Calculated properties

compound  space group  system  theory  remark  result
Nb2FePtSn2  I-42d  -  DFT-LDA  -  enthalpy of formation -0.40 eV atom⁻¹
FeLiCs$_2$Cl$_6$  Fm$\bar{3}$m  -  HSE12s  not the ground state  max. atomic spin moment m$_s$ 4.229 μB
Zr$_2$HfSe$_2$Te$_4$  P1  $\mathrm{Sb_{Te}}$ (site 1 of 4), 1-in-16 replacement  DFT (r2SCAN)  -  density of states within about 0.4 eV of the Fermi energy 0.196 states/eV per atom
NiPtGe$_2$  P2$_1$/m  (010) slab, 9.0 Å slab  hybrid DFT (HSE06)  -  density of states within about 0.2 eV of the Fermi energy 0.329 states/eV per atom
Rh2Pt  P-3m1  neutral Pt vacancy, 27-atom cell  hybrid DFT (HSE06)  -  density of states within about 0.4 eV of the Fermi energy 0.976 states/eV per atom
Ba2InTe4  P21/m  (100) surface, 7.8 Å film  HISS  doubtful  workfunction 4.75 eV
Ga$_6$As$_5$Sb  Cm  -  DFT (r2SCAN)  -  enthalpy of formation -0.26 eV atom⁻¹
SnAgMg  I4/mmm  -  DFT-LDA  doubtful  density of states within about 0.2 eV of the Fermi energy 0.369 states/eV per atom
Ag$_4$Sr$_4$Te$_3$SBr$_4$  I4mm  -  hybrid DFT (HSE06)  -  volume 27.9 Å³ per atom
Zr$_4$Hf$_3$N$_7$  C2/m  $\mathrm{v_{Hf}}$ (q = 0) (site 2 of 2), 42-atom simulation cell  r²SCAN+SOC  -  density of states within about 0.4 eV of the Fermi energy 0.280 states/eV per atom
In3GaAl4N8  Pm  neutral In interstitial, 32-atom cell  MS-PBEl  doubtful  net magnetic moment of the simulation cell (spin only) 0.333 μB; max. atomic spin moment m$_s$ 0.029 μB
VKSe$_2$  P6$_3$/mmc  (11$\bar{2}$0) slab, 3.5 Å slab  WC  -  max. atomic spin moment m$_s$ 2.213 μB
HfSi$_2$C$_3$  Imm2  $\mathrm{Lu_{Hf}}$, 1-in-9 replacement  r²SCAN+rVV10  -  net magnetic moment of the simulation cell (spin only) 0.999 μB; max. atomic spin moment m$_s$ 0.187 μB
Zn$_2$RuSc$_2$  I4/mmm  $\mathrm{In_{Zn}}$, 1-in-10 replacement  hybrid DFT (HSE06)  -  energy of substitution 0.25 eV
Hf$_2$Se$_3$  P2$_1$/m  (010) slab, 7.3 Å slab  DFT (PBEsol)  -  density of states within about 0.2 eV of the Fermi energy 0.430 states/eV per atom
Ti6RhCu  I4/mmm  (100) surface, 6.4 Å film  DFT-LDA  -  workfunction 3.75 eV